Simulation summary

formula, symmetry, method, largest screened d-shell local moment in the paramagnetic phase [μB], max. instantaneous d moment [μB], m*/m_band
Ni2AuIn, P4/mmm, PBEsol+DMFT, 0.090, 0.977, 1.482